According to HSE06, Y_Sn in rutile SnO2 [P42/mnm, No. 136] (in its lowest form at each charge) (remark: not checked against measurements) has a relaxation volume in charge state 0 of 10.8 Å3. At the CCSD(T)//ωB97X-D3(BJ) level, gaseous SiFClI2 (name: chlorofluorodiiodosilane) (remark: not checked against measurements) shows an electron affinity (vertical) of 0.03 eV, an EA_ad of 1.38 eV and an anion vertical detachment energy of 2.61 eV. At the optB88-vdW//rev-vdW-DF2 level, the reaction CH3CH2CH3* → CH3CH2CH2* + H* on Si/Ti-terminated C54-TiSi2(131) (axes a < b < c) (remark: not checked against measurements) shows a reaction energy relative to isolated adsorbed species, without coadsorbate interactions of 0.25 eV. According to r²SCAN+rVV10, a free-standing (001) slab of monoclinic (P21/c) Hf0.5Zr0.5O2 with 8 cation layers (Hf and Zr in alternate planes, with 2 H2O taken up on each face per 27 Å² cell) (remark: not checked against measurements; sensitive to the arrangement of H) has a mean nearest-neighbor cation–anion distance in cation layer 7 from the face with higher E_vac of 2.132 Å and a mean nearest-neighbor cation–anion distance in cation layer 8 from the face with higher E_vac of 2.139 Å. According to detailed balance with unit sticking on r²SCAN+rVV10//rev-vdW-DF2, RuH2(PF3)4 adsorbed on Al-terminated RuAl(100) (remark: the same calculation in rev-vdW-DF2 missed its lab check on binding energies; some starts fell apart, so it may be short-lived) has a log10 of the desorption rate constant in s⁻¹ at 200 °C of 10.8, a log10 of the desorption rate constant in s⁻¹ at 300 °C of 12.0 and a log10 of the desorption rate constant in s⁻¹ at 400 °C of 12.8. At the transition-state theory on rev-vdW-DF2//r²SCAN+rVV10 level, the reaction O-H* + Ru(tmm)(CO)3 → O-Ru(CO)3(tmm·H)* (Ru(tmm)(CO)3 = tricarbonyl(trimethylenemethane)ruthenium) at a full inhibitor layer of acetylacetone (enol) (bound by Hacac + OH* → C5H7O2* + H2O; 3.0 per nm²), less one molecule per cell, on hydroxylated monoclinic ZrO2(-111), with 4.5 bridging OH per nm² (1.33 nm² cell, gas at 10 Pa) (remark: not checked against measurements; the product can fall back, so it assumes a further step that takes 1 s; the reference layer relaxed to a lower form; with estimated vibrations) shows a log10 of the net turnover frequency in s⁻¹ at 150 °C, neglecting competing reactions of -19.5, a log10 of the net turnover frequency in s⁻¹ at 250 °C, neglecting competing reactions of -18.3 and a log10 of the net turnover frequency in s⁻¹ at 350 °C, neglecting competing reactions of -17.5. At the rev-vdW-DF2 level, CpH adsorbed on Si-terminated HfSi(210) (axes b < c < a) (remark: this method missed its lab check) shows an E_ads (negative if bound) of -1.17 eV and a formation energy referenced to gas-phase CH4 and H2 of 4.83 eV. At the HISS level, the N-for-O substitution in amorphous In-Zn oxide with 1 In to every 5 Zn (at an O site originally bonded to Zn at 1.90 Å, Zn at 1.91 Å, Zn at 1.92 Å, In at 2.30 Å, Fermi level at the conduction band minimum, against ½N2 and ½O2) (remark: a learned potential made the glass; not checked against measurements, and a related check on crystals missed; a single hole may be bound too weakly; one site in one model; may include the glass's own relaxation) shows a defect formation energy, q = 0 of 5.14 eV. According to ωB97X-D3(BJ), gaseous Ta(NtBu)(NMe2)2 (name: (tert-butylimido)bis(dimethylamido)tantalum) has a stockholder (Hirshfeld) charge on Ta of 0.54 e, a Hirshfeld charge on the NtBu ligand of -0.32 e, a Hirshfeld charge on each NMe2 ligand of -0.11 e, a Hirshfeld spin population on the Ta atom of 0.98, a Hirshfeld spin population of the tert-butylimido group of 0.00 and an integrated Hirshfeld spin density on each dimethylamido ligand of 0.01. At the LDA level, tetragonal (P42/nmc) Hf0.5Zr0.5O2 with Ca on 3.12% of the cation sites and compensating vacancies on 1.56% of the O sites (clamped to the polar phase's (001) plane at -3% biaxial strain, in its own lowest orientation, one quasi-random Zr16Hf15CaO63 cell) (remark: the same calculation in r2SCAN+rVV10 missed its lab check) shows an energy relative to the polar orthorhombic Pca2_1 film of -12.7 meV per formula unit. According to HSE06 ΔSCF on r²SCAN geometries, an O atom (neighbours Ga at 1.86 Å (which has 5 O), Ga at 1.89 Å (4 O), Ga at 1.91 Å (5 O); 2.31 Å from the defect) at an O vacancy (charge +2; the missing O was bonded to 4 Ga; nearest metals Ga at 1.9 Å, Ga at 2.1 Å, Ga at 2.4 Å, Ga at 2.6 Å and Ga at 3.1 Å) in amorphous Ga2O3 (remark: not checked against measurements; a learned potential made the glass; without the cell's charged background, about 0.2 eV higher per unit of positive charge) has a core-electron binding energy shift ΔCEBE of O 1s from the O mean in the defect-free film of 0.39 eV. According to r2SCAN, a Ga atom (neighbours O at 1.82, 1.84 and 1.87 Å; H at 1.59 Å; nearest metal In at 2.87 Å; 1.59 Å from the defect) at an O vacancy holding one H (charge -1; as H on metal; the missing O was bonded to 1 In, 2 Ga and 1 Zn; nearest metals Ga at 1.8 Å, Ga at 2.1 Å, In at 2.3 Å, Zn at 2.4 Å and In at 3.7 Å) in amorphous InGaZnO4 (remark: not checked against measurements; a learned potential made the glass; metals trap two of the electrons, and in HSE06 such forms are almost never as stable as charge +1; without the cell's charged background, about 0.2 eV higher per unit of positive charge; with the core hole its sign may differ) has a ΔE_B(Ga 1s, initial state) with respect to the pristine-film Ga average of -0.11 eV and an initial-state contribution to the Ga 1s binding energy shift, referenced to the same atom with no defect present of 0.07 eV. According to optB88-vdW//rev-vdW-DF2, MoOBr3* on Mo(110) (remark: the same calculation in rev-vdW-DF2 missed its lab check) has an E_ads (negative if bound) of -5.81 eV and an E_f (vs. Mo(s), HBr(g), H2O(g), H2(g)) of -6.84 eV. At the rev-vdW-DF2//r²SCAN+rVV10 level, the reaction SiH3Cl(g) → SiH2Cl* + H* (dissociative adsorption) at the two atoms of one dimer (bare Si and bare Si) on adsorbate-free Si(001)-(2×1) (2.36 nm² cell) (remark: not checked against measurements) shows an adsorption energy prior to reaction, negative for binding of -0.42 eV and an energy change on going from the separated reactants to the product of -2.14 eV. At the PBEsol on r²SCAN+rVV10 geometries level, perovskite SrTiO3 ((111) film clamped to the lattice of SrNbO3, space group Cc, pseudocubic axes a ≤ b ≤ c) (remark: this method missed its lab check) shows an optical dielectric constant along the a axis of 5.66, an ε_∞ along b of 5.79 and a high-frequency relative permittivity parallel to the c axis of 5.81. According to scalar-relativistic PBE0, a pair of neutral He and Be atoms in vacuum (lowest electronic state found, head-on collision, by centre-of-mass energy) (remark: not checked against measurements) has a minimum internuclear distance at a collision energy of 1000 eV of 0.0790 Å. At the rev-vdW-DF2 level, CCHC(C)CHC* on Ru(10-11) shows a shortest adsorbate-to-substrate C–Ru bond distance of 2.00 Å, a length of the longest C-C bond within the adsorbed species of 1.50 Å and a C–H bond length in the adsorbate of 1.10 Å. At the r²SCAN-D4//ωB97X-D3(BJ) level, the gas-phase protolysis IrF6 + HN(CH3)2 → Ir(N(CH3)2)F5 + HF (remark: the same calculation in ωB97M-V missed its lab check on transition metals' reaction enthalpies; spin-contaminated; strong spin-orbit coupling is left out) shows a heat of reaction ΔH at 298 K of -145.6 kJ/mol. At the TASK on r²SCAN geometries level, the inclusion of four cubically stacked layers on (0001) in GaAs [P63mc] (both faces together, repeated every 59 Å) (remark: not checked against measurements; a shift away from the gap comes only from the repetition) shows a theoretical BGN of 0.006 eV, a VBM shift relative to the perfect crystal of -0.011 eV and a CBM shift relative to the perfect crystal of -0.016 eV. According to PBE0-D3(BJ) on r²SCAN+rVV10 geometries, the reaction Si-O + H2O → Si-OH + H-O of one molecule with one Si-O bond in amorphous Si30B8O72 (borosilicate glass, 4 B : 15 Si) (at one 1.63 Å bond picked as typical, with the attacked Si bonded to 4 O, and the leaving O to 2 Si at an angle of 124° to the bond) (remark: the glass is a bond-switching model; a higher saddle may lie on the way) has a theoretical gamma-point energy gap of the simulation cell at the TS geometry of 7.96 eV. At the r2SCAN level, Er_Al in ordered In0.125Al0.875N [Cm, No. 8] (an ordered alloy, on the 2a site with 4 N neighbours at a mean 1.91 Å) shows a number of unpaired spins in the +1 charge state (4f electrons not counted) of 1 and a number of unpaired spins in the 0 charge state (4f electrons not counted) of 0.0. At the PBE0-D3(BJ)/SMD//B3LYP-D4 with 12 explicit outer waters level, the aqueous equilibrium [Mn(H2O)6]²⁺ + C2H4O7P2⁴⁻ ⇌ [Mn(C2H4O7P2)(H2O)4]²⁻ + 2 H2O (ligand, in any protonation state: 1-hydroxyethane-1,1-diphosphonate) (remark: the same calculation in ωB97M-V/SMD missed its lab check; the method's mean absolute error on like measurements is 2.2 log units) shows a common logarithm of the equilibrium binding constant at 25 °C of 15.9. At the ωB97M-V//ωB97X-D3(BJ) level, the gas-phase dissociation GeCl3(OAc)⁺ → GeCl3 + OAc⁺ (rearranged) (remark: not checked against measurements) shows a ΔE_diss(0 K) of 1.32 eV. At the rev-vdW-DF2//r²SCAN+rVV10 level, the reaction OH* + toluidine → C7H8N* + H2O (toluidine = p-toluidine) on amorphous HfO2 surface with an OH density of 6.7 nm⁻² (1.19 nm² cell) (remark: not checked against measurements; one patch of a glass that a learned potential made) shows a reaction energy from the separated reactants to the adsorbed products of -0.24 eV, an overall energy change of reaction from isolated reactants to isolated products of 0.61 eV, a ΔE_rxn (separated reactants → separated products, surface annealed) of 0.32 eV and a ΔE_des (gaseous product) of 0.85 eV. At the HSE06 level, C_i in wurtzite AlN (charge -2) (remark: from a small supercell, whose images affect the defect strongly) shows an interatomic distance r(C–Al) to the 4th closest Al atom of 2.01 Å and a bond-stretching force constant k between C and its 4th closest Al atom of 6.1 eV/Å². According to ωB97M-V/C-PCM//B3LYP-D4 with no outer waters, the aqueous equilibrium [NbO(OH)4(H2O)]⁻ + HF ⇌ [NbOF(OH)3(H2O)]⁻ + H2O (remark: not checked against measurements, and ωB97M-V/SMD's mean absolute error on binding constants is 8.1 log units) has a decadic logarithm of K_eq at 25 °C of 11.8. At the PBEsol on rescaled r²SCAN geometries level, a freestanding 0.47-nm-thick (110)-oriented thin film of Nb [Im-3m, No. 229] (2 atomic layers) shows a Fermi-level DOS per atom of 1.42 states/(eV atom). At the ωB97X-D3(BJ) level, the initial complex formed between AlH(CH3)2 and N2H4 in the gas phase before protolytic cleavage to Al(NH2NH)(CH3)2 and H2 (singlet) shows a relative entropy at 298 K and 1 bar (vs. separated reactants) of -160.9 J/(mol K) and a Hirshfeld partial charge summed over the first reactant's atoms of -0.29 e. At the PBEsol level, polar orthorhombic (Pca21) HfO2 with Ce on 9.38% of the cation sites (stress-free, one quasi-random Hf29Ce3O64 cell) (remark: not checked against measurements) shows an average high-frequency dielectric constant ε_∞ of 5.41. According to r²SCAN-D4//PBE0-D3(BJ), the gas-phase reaction ZnCl(OMe) → ZnCl + OMe (remark: not checked against measurements) has a DH_298 (bond dissociation enthalpy) of 317.7 kJ/mol. According to r²SCAN+rVV10, one Se atom on pristine 2D SiO2 (freestanding hexagonal bilayer) (at the transition state for passing through) has a highest harmonic wavenumber of the guest with the sheet frozen of 155 cm^-1 and a 2nd highest harmonic wavenumber of the guest with the sheet frozen of 154 cm^-1. According to HSE06, AlN (wurtzite), In content 4.17% and Y content 4.17% of cation sites (stress-free, one quasi-random Al44In2Y2N48 cell) has a static dielectric constant perpendicular to c at fixed strain of 8.19 and a clamped static relative permittivity along the c axis of 9.78.